First-principles data

Compound, System, Functional, Atoms-in-molecules (AIM) charge of the reacting Ru atom at the transition state [e], Atoms-in-molecules (AIM) charge of the reacting C atom at the transition state [e], Atoms-in-molecules (AIM) charge of the reacting H atom at the transition state [e]
bare ruthenium(0001), "reaction Ru(tmm)(CO)3 → C7H5O3Ru* + H* (by C-H scission; Ru(tmm)(CO)3 = tricarbonyl(trimethylenemethane)ruthenium) at a full inhibitor layer of 1,2,4-triazole (bound by triazole → C2H3N3*; 3.8 per nm²), 1.57 nm² surface unit cell", r2SCAN+rVV10, 0.17, -0.38, -0.06